Calculated properties

[revTPSS] ordered In0.25Al0.75As0.5Sb0.5 in P3m1, No. 156 (remark: doubtful: it includes the strain energy of another functional's geometry): formation enthalpy = -0.17 eV atom⁻¹
[DFT (LDA)] HfFe2O in Cmmm, No. 65, parallel spin configuration: maximum atom-resolved spin moment = 2.461 Bohr magnetons